Simulation summary

Si₂N₂O in Cmc2₁, orthorhombic, antisite O on the N sublattice, total spin moment of 0 μB in the -1 charge state and 1 μB in the -2 charge state, with a metastable structure in the -1 charge state; HISS (remark: one charge is never the lowest (negative U); from an extrapolated curve; such values missed their lab check); relaxation energy (charge -2, from the geometry of charge -1) 2.20 eV; Huang Rhys factor (charge -2, from the geometry of charge -1) 62
Ti2N in P42/mnm, anti-rutile-type structure, in tension along [001], other stresses relaxed; DFT-r2SCAN; lowest phonon frequency (over a small supercell's wavevectors without the translations, negative if imaginary, at 22.5% tensile strain) 2.82 THz
Al₂O₃/Si(001), O atom (bonded to 3 Al at 1.79 to 1.93 Å; 2.5 Å from the defect's centre; 4.6 Å into the amorphous Al2O3 from the interface) at an O vacancy (charge 0; 4.3 Å into the amorphous Al2O3 from the interface) in a stack; HSE06 ΔSCF (remark: atoms' shifts narrowly missed their lab check; one small model of the interface); core-level O 1s binding-energy shift (relative to the same atom without the defect) 0.07 eV
C–SiH bond scission in cyclo[CH(SiH)CHCHCHCH]* giving (Cp)* + SiH* on Si/Ti-terminated C54-TiSi₂(131) (lattice axes a < b < c); RPBE//rev-vdW-DF2; activation barrier from the adsorbed reactant 0.27 eV
solid Yb2(dme)2(C3HF6O)6 (C3HF6O has SMILES [O-]C(C(F)(F)F)C(F)(F)F), ordered representation of a disordered molecular crystal, in space group P21/c, primitive cell containing 2 formula units; rev-vdW-DF2; mean Yb-O bond length 2.241 Å; mean bridged Yb-Yb distance 3.762 Å; shortest intermolecular F-C contact 2.94 Å; shortest intermolecular F-F contact 2.67 Å; shortest intermolecular F-H contact 2.47 Å
Ta at the Σ19 (331)[11̄0] symmetric tilt grain boundary in fcc Cu, substitutional solute on the Cu site, 3.59 atoms nm⁻²; LAK + Landauer transport (remark: the same calculation in r2SCAN missed its lab check on pure metals' clean boundaries; may not be converged); specific resistance added to the clean boundary's 0.341 fΩ m²; specific resistance 0.604 fΩ m²; mean electron reflection probability 41.1 %; Landauer conductance per area 0.6804 ×10¹⁵ S/m²
bare (0001)-oriented β-Si₃N₄ surface, C atom (in C12H9Co2O6; bonded to O and Co; C-O 1.23 Å, C-Co 1.66 Å) of reacted dicobalt hexacarbonyl tert-butylacetylene (split into C12H9Co2O6 (on N and Si) and H (on N)), coverage = 0.67/nm2; PBEsol ΔSCF on r2SCAN+rVV10 geometries (remark: not checked against measurements; the surface is metastable, as it has a lower form; other products may be lower; less sure, as electrons probably drifted into a level that the hole pulls down); core-level C 1s binding-energy shift (relative to C bonded to O and Co in gaseous CCTBA, a mean over 6 such atoms) -1.26 eV
amorphous In-Ga-Zn oxide (In:Ga:Zn = 1:4:1), Ga atom (bonded to 4 O; 3.02 Å from the defect) at interstitial H (charge +1; as a hydroxyl; nearest metals Ga at 2.3 Å, Ga at 2.4 Å, Ga at 2.7 Å, Ga at 3.0 Å and Ga at 3.0 Å); DFT-r2SCAN (remark: not checked against measurements; a learned potential made the glass; without the cell's charged background, about 0.2 eV higher per unit of positive charge; with the core hole its sign may differ); initial-state Ga 1s binding-energy shift (relative to its element's mean in the defect-free film) 0.20 eV; initial-state Ga 1s binding-energy shift (relative to the same atom without the defect) 0.12 eV
bond-breaking step RuCl₂(CO)₃* → RuCl(CO)₃* + Cl* on boron-precovered ruthenium (0001), 23.6 B nm⁻², supercell area of 1.02 nm²; harmonic transition-state theory on rev-vdW-DF2 (remark: this method missed its lab check on clean surfaces' barriers; the surface itself rearranges; the layer has a lower arrangement that the search missed; the saddle has no imaginary mode on a rigid slab; the search may have missed a lower arrangement of the layer; may be too fast, as any rise to the separated fragments isn't counted; further bonds break past the saddle); log10 of the forward rate constant in s⁻¹ (200 °C) 10.3; log10 of the forward rate constant in s⁻¹ (300 °C) 10.8; log10 of the forward rate constant in s⁻¹ (400 °C) 11.1
HfO₂ in Pca2₁, orthorhombic, C–Ta complex (C_{O}–Ta_{Hf}), net charge -3, oxygen site of coordination number 4, defect symmetry C1; DFT-r2SCAN; bond length C-Ta (at the defect) 1.971 Å; net spin moment 0 μB
monoclinic Ga₂O₃, Be–Fe complex (Be_{Ga}–Fe_{Ga}), defect charge -1, S = 5/2, Ga positions (4 × O, d_avg = 1.84 Å) and (6 × O, d_avg = 2.00 Å), ~C1 point symmetry; PBEsol on HSE06 geometries; net spin on all the Be atoms 0.01 electrons; net spin on all the Fe atoms 4.03 electrons; net spin on all the Ga atoms 0.05 electrons; net spin on all the O atoms 0.90 electrons
H-covered 3C-SiC(001)-2×1, reaction Cl(g) + H* → HCl(g) (abstraction by a radical) at a surface Si atom, 1.52 nm² cell; HSE06-D3(BJ)//r2SCAN+rVV10 (remark: not checked against measurements; the path is probably at a poor site); reaction energy (from the separated reactants to the separated products) -0.78 eV; reaction energy (from the separated reactants to the adsorbed products, before desorption) -1.06 eV; desorption energy of the gaseous product 0.29 eV
amorphous In-Ga-Zn oxide (In:Ga:Zn = 3:1:2), In atom (bonded to 5 O; 3.41 Å from the defect) at an O vacancy (charge +2; the missing O was bonded to 1 In, 1 Ga and 1 Zn; nearest metals Zn at 1.8 Å, Ga at 2.0 Å, In at 2.6 Å, In at 3.3 Å and In at 3.4 Å); HSE06 on r2SCAN geometries (remark: such values missed their lab check, which had only other elements; a learned potential made the glass; the structure isn't a minimum in HSE06); quadrupole coupling C_Q of ¹¹⁵In -174 MHz
Al₂SiO₅/GaN(0001) interface with a nearby oxygen vacancy, 2.5 Å into amorphous Al₂SiO₅ from interface 2 (N face, (0001̄), of GaN against Al₂SiO₅), site bonded to 1 Al + 1 Si; DFT-r2SCAN (remark: one site in one model; a metastable level in HSE06; not converged with the cell's size; the same calculation in HSE06 missed its lab check); transition level above valence band of GaN (+1/0) 1.55 eV
gas-phase protolysis Rh(EtCp)(chd) + HI → Rh(chd)I + EtCpH, EtCpH: 1-ethylcyclopentadiene, chd: 1,3-cyclohexadiene; PW6B95-D3(BJ)//ωB97X-D3(BJ) (remark: the same calculation in ωB97M-V missed its lab check on transition metals' reaction enthalpies); reaction enthalpy at 298 K 57.8 kJ/mol
h-BN in P63/mmc, O on N's site next to a vacancy of B, at the measured lattice, charge 0, spin 1, about C2v symmetry, nucleus: B with 3 N at 1.40 to 1.46 Å, 1.4 Å from the atom with the most spin, mean of 2 alike; PBEsol on HSE06 geometries; isotropic ¹¹B hyperfine coupling a -4.38 MHz; axial ¹¹B hyperfine coupling b (A∥ = a + 2b) 3.31 MHz; quadrupole coupling eQVzz/h of ¹¹B 3.19 MHz; net spin on the atom (in its Voronoi cell) 0.008 electrons
Cl segregated at the Σ5 (210)[001] symmetric tilt grain boundary in bcc W, solute coverage of one atom per 0.90 nm²; DFT-PBEsol (remark: the same calculation in r2SCAN missed its lab check); segregation energy from a substitutional site in bulk W (negative if bound) (most stable site) -2.93 eV
AlN, Si–vacancy complex (Si_{Al}–V_{N}), M_tot = 0 μ_B at q = +2, M_tot = 1 μ_B at q = +1; DFT-r2SCAN (remark: the pair isn't bound at some charges; such energies were too low in their lab check); vertical emission energy if radiative (electron capture at charge +2) 1.48 eV; vertical photoionization energy (electron release from charge +1) 3.24 eV; vertical emission energy if radiative (hole capture at charge +1) 1.67 eV; vertical photoionization energy (hole release from charge +2) 3.43 eV
cubic Y2O3 in Ia-3, Cu on Y's site, charge -1, spin 1/2, on the Y site with 6 O at a mean 2.28 Å, about C1 symmetry, nucleus: O with 1 Cu at 2.07 Å and 3 Y at 2.28 to 2.37 Å, 2.07 Å from the atom with the most spin, mean of 2 alike; DFT-HSE06; isotropic ¹⁷O hyperfine coupling a -32.9 MHz; axial ¹⁷O hyperfine coupling b (A∥ = a + 2b) -11.3 MHz; quadrupole coupling eQVzz/h of ¹⁷O -3.26 MHz; field-gradient asymmetry η 0.26; net spin on the atom (in its Voronoi cell) 0.064 electrons; net s spin on the atom (in its PAW sphere) 0.004 electrons
amorphous indium gallium zinc oxide with an atomic ratio of In:Ga:Zn = 5:1:6, In atom (neighbours O at 2.04, 2.11 and 2.11 Å; nearest metal Zn at 2.97 Å; 1.75 Å from the defect) with the most spin in its sphere at an O vacancy holding one H (charge 0; as H on metal; the missing O was bonded to 2 In and 2 Zn; nearest metals In at 1.7 Å, In at 2.1 Å, Zn at 2.5 Å, Zn at 2.7 Å and Zn at 2.9 Å); HSE06 on r2SCAN geometries (remark: a learned potential made the glass; it may ionize in a larger cell; this form is never the stable one in HSE06); net s spin on the atom (in its PAW sphere) 0.161 electrons; net p spin on the atom (in its PAW sphere) 0.097 electrons; net d spin on the atom (in its PAW sphere) 0.003 electrons
Si0.5Ge0.5(100)-(2×1), with one H on each dimer atom, etch step (*Si)Ge(OH)3 + H2O(g) + H2O(g) → *SiH + Ge(OH)4(g) + H2O(g) (H2O breaking the last Ge-Si back bond, with a second H2O as the proton's relay; once the site has reacted with 2 H2O), at the Ge that starts bonded to O at 1.78, O at 1.79, O at 1.80 and Si at 2.40 Å, whose 2.40 Å bond breaks, 1.22 nm² cell; HSE06-D3(BJ)//r2SCAN+rVV10 (remark: r2SCAN+rVV10 missed its lab check on barriers; may include the relief of strain in an etched pit; one random arrangement of the alloy; the relay never takes the proton); reverse barrier (from the adsorbed products) 1.89 eV
the aqueous cleavage of the Ge-Si bond of GeH2(OH)-SiH3 (a cluster model of SiGe) by acid hydrolysis with H3O⁺, 3 further explicit waters, etchant at 1 mol/L, direct path with no adduct; DLPNO-CCSD(T)/CBS//B3LYP-D4 plus ωB97M-V/SMD solvation (remark: this method missed its lab check; probably too high, as the hydronium must stay beside the bond; ωB97M-V's barriers for Ge and SiGe are far above those from measured etch rates); Gibbs energy barrier at 25 °C (largest rise from the reactants or any minimum reached first) 216.5 kJ/mol; log10 of the Eyring rate per bond in s⁻¹ (25 °C, 1 mol/L of etchant) -25.1
Al substituting for In near the a-Al₂O₃/a-In₃GaZn₂O₈ interface, 2.3 Å deep in the a-In₃GaZn₂O₈ layer measured from interface 1, bonded to 5 O; DFT-HSE06 (remark: one site in one model; this method missed its lab check); isotropic O-17 hyperfine coupling of the atom with the most spin (charge state +1) -70.0 MHz
RuO2 in P42/mnm, F trapped at a vacancy of O, F next to 3 Ru and 1 O; DFT-r2SCAN (remark: run without spin, though r2SCAN would give the crystal moments); Bader charge of F -0.68 e; Bader volume of F 10.0 Å³
H₃PO₄-mediated water attack that cleaves the Si–O bond of Si(CH₃)₃-OH (a molecular model of a low-κ organosilicate) in aqueous solution, explicit solvation by 3 further H2O, 1 mol dm⁻³ etchant, by an associative mechanism; ωB97M-V/SMD//B3LYP-D4 (remark: this method missed its lab check; the change with temperature is unreliable); Gibbs energy barrier at 80 °C (largest rise from the reactants or any minimum reached first) 87.1 kJ/mol; log10 of the Eyring rate per bond in s⁻¹ (80 °C, 1 mol/L of etchant) 0.0; Gibbs energy barrier at 160 °C (largest rise from the reactants or any minimum reached first) 102.4 kJ/mol; log10 of the Eyring rate per bond in s⁻¹ (160 °C, 1 mol/L of etchant) 0.6
reaction NiCl₂ + CH₃C(O)OH → Ni(CH₃C(O)O)Cl + HCl in the gas phase; transition-state theory with Eckart tunneling on ωB97M-V//ωB97X-D3(BJ) (remark: this method missed its lab check on rates; overstated, as the saddle lies below the reactants); log10 of the rate constant in cm³ molecule⁻¹ s⁻¹ (100 °C, high-pressure limit) -9.7; log10 of the rate constant in cm³ molecule⁻¹ s⁻¹ (200 °C, high-pressure limit) -10.2; log10 of the rate constant in cm³ molecule⁻¹ s⁻¹ (300 °C, high-pressure limit) -10.7; log10 of the rate constant in cm³ molecule⁻¹ s⁻¹ (400 °C, high-pressure limit) -11.0
Ta2C in P-3m1, Fe migration by the interstitial mechanism; optB86b-vdW on r2SCAN geometries; magnetic moment of Fe (in the lowest state) 0.93 μB
clean Ge(001)-(2×1) apart from the reaction site, reaction Ga(CH3)2* → GaCH3* + CH3* (decomposition of an adsorbed fragment; the group's CH3 moves to a surface Ge atom that is three or more bonds from its site, and its Ga atom bonds to a surface Ge atom that is two bonds from its site) at the two atoms of one dimer (Ge-Ga(CH3)2 and Ge-CH3), 2.56 nm² supercell; r2SCAN+rVV10 (remark: this method missed its lab check on barriers; may be too high, as neighbouring dimers tilt alike at a saddle); activation barrier 0.47 eV; reverse barrier 0.80 eV
hydroxylated hexagonal La2O3(0001), with 10.0 OH per nm², C atom (in C12H29N3Ta; bonded to N and 3 C) of the adsorbed product of the step O-H* + Ta(NtBu)(NEt2)3 → O-Ta(NtBu)(NEt2)2* + HNEt2, coverage 0.83 per nm²; r2SCAN on r2SCAN+rVV10 geometries (remark: one of several forms of this termination; the surface is metastable, as it has a lower form; the product may have lower forms; a little less sure, as it converged slowly); Bader charge of C (with the core hole, counting its charge) -0.61 e; adsorbate's gain of Bader electrons with the core hole (which overstates the charge transfer) 0.15
a shorted capacitor of polar (Pca21) Hf0.5Zr0.5O2 (001) between Ta-ended TaN(111) electrodes, 8 cation planes thick, ordered alloy, rock-salt TaN strained to fit the film, abrupt single-domain model, polarization counted from cubic fluorite, with 1/2 O removed for each outermost cation at its top interface, polarized toward the top interface; RPBE on r2SCAN+rVV10 geometries (remark: the same calculation in HSE06 missed its lab check; an electrode reconstructed); electron barrier (interface that the polarization points away from) 0.84 eV; electron barrier (interface that the polarization points toward) 0.50 eV; hole barrier (interface that the polarization points away from) 3.31 eV; hole barrier (interface that the polarization points toward) 3.65 eV
a-SiCN:H (21 at.% H, Si₄₆N₃₂C₂₆H₂₈), reaction Si-H + HCl → Si-Cl + H2 of one molecule with one Si-H bond, one representative site: d(Si–H) = 1.49 Å, attacked Si neighbors 1 H + 1 N + 2 C, leaving H neighbors 1 Si; r2SCAN on r2SCAN+rVV10 geometries (remark: the same calculation in r2SCAN+rVV10 missed its lab check on reaction energies; the glass is a bond-switching model; other bonds change too; this glass's gap and easiest reactions may be those of defects); reaction energy (from the free gas and the empty glass, with the by-product removed to the gas, negative if favourable) -0.80 eV
gaseous Cu(acac), name: (acetylacetonato)copper; G0W0@ωB97X-D3(BJ)//ωB97X-D3(BJ) (remark: not checked against measurements); binding energy of occupied level 13 (counted from the highest, with levels of like energy grouped) 14.5 eV; binding energy of occupied level 14 (counted from the highest, with levels of like energy grouped) 15.0 eV; binding energy of occupied level 15 (counted from the highest, with levels of like energy grouped) 16.0 eV; binding energy of occupied level 16 (counted from the highest, with levels of like energy grouped) 16.3 eV; binding energy of occupied level 17 (counted from the highest, with levels of like energy grouped) 17.4 eV; binding energy of occupied level 18 (counted from the highest, with levels of like energy grouped) 19.2 eV